Simulation summary

GW (G₀W₀@r2SCAN) run on TiPtSi in F-43m, +1% (001) biaxial strain, out-of-plane dimension fixed finished: calculated band gap = 1.31 eV